transition-state theory on ωB97M-V//PBE0-D3(BJ) run on gas-phase reaction Zr(NiPr2)(OMe)3 → ZrH(OMe)3 + iPrN=CMe2 (remark: not checked against measurements; the saddle lies below the separated products) finished: log10[k∞(300 °C)/s⁻¹] = -1.5, log10[k∞(400 °C)/s⁻¹] = 0.7